Computed values

According to GW (G0W0 from r2SCAN), LaCuO2 in P6_3/mmc has a calculated lowest direct bandgap of 4.26 eV, a calculated band gap with SOC of 4.15 eV and a calculated Eg^dir (with SOC) of 4.23 eV.